Mo diffusion along the coincidence-site-lattice interface between Ru(0001) and N-terminated TiN(111), domain-matched at 16:13 surface unit cells, 13.9° twist, TiN carrying strains of 0.3% and 0.3%; RPBE (remark: the same calculation in r2SCAN missed its lab check; an idealized interface); activation energy for migration of the Mo–vacancy pair on Ru sites along [21̄1̄0] 2.40 eV; activation energy for migration of the Mo–vacancy pair on Ru sites along [011̄0] 2.40 eV